Calculated properties

DFT-r2SCAN predicts that SrCaCuAs2 (space group Cmc21) has a unscreened plasma energy of free electrons of 2.40 eV, a least unscreened plasma energy over polarisations of 1.61 eV, a lowest plasmon of 1.49 eV, a width of clear window above plasmon of 0.00 eV, a sunlight absorbed by an opaque piece of 67 % and a daylight through a 10 nm film of 70 %.
DFT-r2SCAN gives tetragonal Sc2Cu3Au (space group No. 99) a unscreened plasma energy of free electrons of 4.24 eV, a least unscreened plasma energy over polarisations of 3.47 eV, a lowest plasmon of 12.02 eV, a sunlight absorbed by an opaque piece of 50 %, a daylight through a 10 nm film of 25 % and a width of hyperbolic range of 0.00 eV.
DFT-r2SCAN predicts that tetragonal MgWNi6 (space group No. 123) has a unscreened plasma energy of free electrons of 2.17 eV, a least unscreened plasma energy over polarisations of 2.11 eV, a lowest plasmon of 10.89 eV, a plasmonic quality −ε1/ε2 at 633 nm of 0.17, a sunlight absorbed by an opaque piece of 35 % and a daylight through a 10 nm film of 12 %.
DFT-r2SCAN predicts that monoclinic SrLa2Ni4Ga2 (space group No. 12) has a unscreened plasma energy of free electrons of 3.12 eV, a least unscreened plasma energy over polarisations of 2.40 eV, a lowest plasmon of 12.22 eV, a plasmonic quality −ε1/ε2 at 633 nm of 0.06, a sunlight absorbed by an opaque piece of 42 % and a daylight through a 10 nm film of 26 %.
DFT-r2SCAN predicts that 9R Cu has a unscreened plasma energy of free electrons of 8.88 eV, a plasmonic quality −ε1/ε2 at 633 nm of 0.90, a sunlight absorbed by an opaque piece of 22 %, a daylight through a 10 nm film of 32 %, a width of hyperbolic range of 0.00 eV and a mean interband ε2 from 800 to 2500 nm of 4.4. In the lab, Cu (Fm-3m) shows a plasma energy of 9.3 eV (bulk, Drude parameter).
DFT-r2SCAN predicts that tetragonal RhZnGe (space group No. 139) has a unscreened plasma energy of free electrons of 3.44 eV, a least unscreened plasma energy over polarisations of 2.06 eV, a lowest plasmon of 18.51 eV, a sunlight absorbed by an opaque piece of 48 %, a daylight through a 10 nm film of 20 % and a width of hyperbolic range of 0.00 eV.
DFT-r2SCAN gives Mg3PdPt2Ga3 (space group P-62m) a unscreened plasma energy of free electrons of 5.51 eV, a least unscreened plasma energy over polarisations of 5.12 eV, a lowest plasmon of 14.73 eV, a plasmonic quality −ε1/ε2 at 633 nm of 0.83, a sunlight absorbed by an opaque piece of 27 % and a daylight through a 10 nm film of 25 %.
DFT-r2SCAN predicts that tetragonal Mg2NiAg (space group No. 123) has a unscreened plasma energy of free electrons of 6.53 eV, a least unscreened plasma energy over polarisations of 6.46 eV, a lowest plasmon of 10.49 eV, a plasmonic quality −ε1/ε2 at 633 nm of 0.54, a sunlight absorbed by an opaque piece of 26 % and a daylight through a 10 nm film of 28 %.
DFT-r2SCAN predicts that rhombohedral Pt3Ga2S2 (space group No. 166) has a unscreened plasma energy of free electrons of 2.85 eV, a lowest plasmon of 20.20 eV, a plasmonic quality −ε1/ε2 at 633 nm of 0.19, a sunlight absorbed by an opaque piece of 48 %, a daylight through a 10 nm film of 37 % and a width of hyperbolic range of 0.00 eV.
DFT-r2SCAN gives monoclinic Sr2CuGa (space group No. 11) a unscreened plasma energy of free electrons of 2.38 eV, a least unscreened plasma energy over polarisations of 1.27 eV, a lowest plasmon of 10.03 eV, a plasmonic quality −ε1/ε2 at 633 nm of 0.36, a sunlight absorbed by an opaque piece of 44 % and a daylight through a 10 nm film of 46 %.
DFT-r2SCAN gives monoclinic Ac2AgIn3 (space group No. 8) a unscreened plasma energy of free electrons of 2.55 eV, a least unscreened plasma energy over polarisations of 2.18 eV, a lowest plasmon of 11.27 eV, a sunlight absorbed by an opaque piece of 42 %, a daylight through a 10 nm film of 21 % and a width of hyperbolic range of 0.00 eV.
DFT-r2SCAN predicts that tetragonal Zr2TaNi (space group No. 123) has a unscreened plasma energy of free electrons of 3.85 eV, a least unscreened plasma energy over polarisations of 3.47 eV, a lowest plasmon of 18.05 eV, a plasmonic quality −ε1/ε2 at 633 nm of 0.45, a sunlight absorbed by an opaque piece of 34 % and a daylight through a 10 nm film of 20 %.
DFT-r2SCAN predicts that hexagonal Sc2Mg2InGa (space group No. 187) has a unscreened plasma energy of free electrons of 3.43 eV, a least unscreened plasma energy over polarisations of 3.32 eV, a lowest plasmon of 12.89 eV, a plasmonic quality −ε1/ε2 at 633 nm of 0.20, a sunlight absorbed by an opaque piece of 46 % and a daylight through a 10 nm film of 35 %.
DFT-r2SCAN gives Mg6In5Bi (space group Cmmm) a unscreened plasma energy of free electrons of 7.84 eV, a least unscreened plasma energy over polarisations of 7.17 eV, a lowest plasmon of 11.57 eV, a plasmonic quality −ε1/ε2 at 633 nm of 1.1, a sunlight absorbed by an opaque piece of 17 % and a daylight through a 10 nm film of 16 %.
DFT-r2SCAN gives ScCo4Al (space group F-43m) a unscreened plasma energy of free electrons of 3.49 eV, a lowest plasmon of 15.83 eV, a plasmonic quality −ε1/ε2 at 633 nm of 0.31, a sunlight absorbed by an opaque piece of 36 %, a daylight through a 10 nm film of 24 % and a mean interband ε2 from 800 to 2500 nm of 53.
DFT-r2SCAN gives monoclinic Ag2ZnIn2 (space group No. 15) a unscreened plasma energy of free electrons of 7.13 eV, a least unscreened plasma energy over polarisations of 6.72 eV, a lowest plasmon of 10.25 eV, a plasmonic quality −ε1/ε2 at 633 nm of 1.4, a sunlight absorbed by an opaque piece of 17 % and a daylight through a 10 nm film of 17 %.
DFT-r2SCAN gives hexagonal ZrNi6Ge6 (space group No. 191) a unscreened plasma energy of free electrons of 3.72 eV, a least unscreened plasma energy over polarisations of 2.99 eV, a lowest plasmon of 18.81 eV, a sunlight absorbed by an opaque piece of 46 %, a daylight through a 10 nm film of 21 % and a width of hyperbolic range of 0.00 eV.
DFT-r2SCAN gives Y3MgN (space group Cmmm) a unscreened plasma energy of free electrons of 1.62 eV, a least unscreened plasma energy over polarisations of 1.10 eV, a lowest plasmon of 8.08 eV, a sunlight absorbed by an opaque piece of 52 %, a daylight through a 10 nm film of 30 % and a width of hyperbolic range of 0.00 eV.
DFT-r2SCAN gives tetragonal FeCo3 (space group No. 129) a unscreened plasma energy of free electrons of 7.24 eV, a least unscreened plasma energy over polarisations of 6.85 eV, a lowest plasmon of 15.64 eV, a plasmonic quality −ε1/ε2 at 633 nm of 0.21, a sunlight absorbed by an opaque piece of 33 % and a daylight through a 10 nm film of 28 %.
DFT-r2SCAN predicts that orthorhombic ScCoIn (space group No. 63) has a unscreened plasma energy of free electrons of 3.68 eV, a least unscreened plasma energy over polarisations of 3.41 eV, a lowest plasmon of 13.10 eV, a sunlight absorbed by an opaque piece of 49 %, a daylight through a 10 nm film of 27 % and a width of hyperbolic range of 0.00 eV.
DFT-r2SCAN predicts that Sc5Pd3 (space group P63/mcm) has a unscreened plasma energy of free electrons of 2.42 eV, a least unscreened plasma energy over polarisations of 2.18 eV, a lowest plasmon of 10.34 eV, a plasmonic quality −ε1/ε2 at 633 nm of 0.39, a sunlight absorbed by an opaque piece of 42 % and a daylight through a 10 nm film of 33 %.
DFT-r2SCAN predicts that rhombohedral BaPd2PtIn4 (space group No. 166) has a unscreened plasma energy of free electrons of 4.84 eV, a least unscreened plasma energy over polarisations of 2.58 eV, a lowest plasmon of 10.86 eV, a plasmonic quality −ε1/ε2 at 633 nm of 0.82, a sunlight absorbed by an opaque piece of 38 % and a daylight through a 10 nm film of 45 %.
DFT-r2SCAN gives cubic ScMgNiZn (space group No. 216) a unscreened plasma energy of free electrons of 5.50 eV, a lowest plasmon of 13.13 eV, a plasmonic quality −ε1/ε2 at 633 nm of 0.50, a sunlight absorbed by an opaque piece of 36 %, a daylight through a 10 nm film of 43 % and a mean interband ε2 from 800 to 2500 nm of 33.
DFT-r2SCAN predicts that cubic ScPdCuAl (space group No. 216) has a unscreened plasma energy of free electrons of 5.24 eV, a lowest plasmon of 14.48 eV, a plasmonic quality −ε1/ε2 at 633 nm of 1.1, a sunlight absorbed by an opaque piece of 39 %, a daylight through a 10 nm film of 52 % and a mean interband ε2 from 800 to 2500 nm of 33.